DFT results

F diffusion along the symmetric tilt grain boundary of hcp Ru with boundary plane (10-12) and tilt axis [1-210] by DFT-PBEsol (remark: the same calculation in r2SCAN missed its lab check) => ΔE for moving the solute from its most stable bulk Ru site to the segregation site (negative = downhill) -1.17 eV